Calculated properties

InP (indium(III) phosphide) (F-43m), ordered alloy formed by replacing 1 out of every 8 In atoms with Ge, In7GeP8 (F-43m), uncharged cell
functional: DFT-r2SCAN
remark: good to about 1 Å³
ΔV per Ge atom vs. the undoped host: -5.1 Å^3